| Compound | Space group | Case | Method | Result |
|---|---|---|---|---|
| (11$\bar{2}$0)-oriented Cs$_{5}$CuBi$_{2}$ surface | R$\bar{3}$m | film 9.7 angstroms in thickness | HSE06 | IP 2.3 eV |
| WInO4 | Cmmm | - | r2SCAN+rVV10 | E$_{f}$ -2.0 eV atom⁻¹ |
| TaIrO4 | C2/m | (100) surface, 11.9 Å film | MS0 | CBM depth below vacuum 5.3 eV |
| (010)-oriented TlHfS$_{2}$F surface | P2$_{1}$/m | film 7.3 angstroms in thickness | r2SCAN+SOC | CBM depth below vacuum 3.5 eV |
| (100)-oriented ZrNiGe surface | Pnma | film 13.0 angstroms in thickness | PBEsol | specific surface energy 2.4 J/m^2 |
| Mg$_{3}$GeSi$_{4}$N$_{8}$ | C2 | neutral Si vacancy (site 2 of 3), simulation box of 32 atoms | B1WC | computed largest E$_{g}$ near the Fermi energy 1.457 eV; computed gap between the highest occupied and lowest unoccupied levels 1.457 eV |
| Mg5Cu | P-62m | - | PBEsol | E$_{f}$ 0.0 eV atom⁻¹ |
| Mg$_{3}$IrCu$_{2}$ | P$\bar{3}$m1 | Ni incorporated on the Cu sublattice (site 3 of 3), 1-in-12 replacement | r2SCAN+rVV10 | substitution energy 0.0 eV |